r2SCAN meta-GGA predicts that Cd3MgSe4 (I-42m) has a lowest zone-center optical phonon frequency (negative if imaginary) of 47.93 cm-1.

DFT (PBEsol) gives tetragonal MgHg2Zn2Se5 (magnesium mercury zinc selenide) (I-4m2) a theoretical smallest valence-to-conduction band gap at the same k-point of 0.367 eV.

r2SCAN meta-GGA predicts that tetragonal PtAl4Sn intermetallic (P4/mmm) has a ρ_0λ along c of 17.62 10⁻¹⁶ Ω m².

PET-OMat-S (machine-learned potential) gives tetragonal Zr2VC3 (zirconium vanadium carbide) (P4/mmm) a bulk modulus B of 225 GPa.

DFT (PBEsol) gives hexagonal Lu2CN2O2 (P6_3/mmc) a volume of 12.9 Å3/atom.

r2SCAN+D3(BJ)-ATM predicts that trigonal SrTlO6I (P312) has an enthalpy of formation of -1.28 eV per atom.

SevenNet-0 (machine-learned potential) gives tetragonal Cu4InAu3Sn4 intermetallic (I-42m) an aggregate shear-wave velocity V_S of 1.123 km/s and a θ_D^el of 138.9 K.

SevenNet-0 (machine-learned potential) predicts that trigonal Cs4Sn3PbSb4 (cesium tin lead antimonide) (P3m1) (-2.4% (10-10) biaxial strain, out-of-plane dimension fixed) has a lowest zone-center optical phonon frequency (negative if imaginary) of 18.81 cm-1.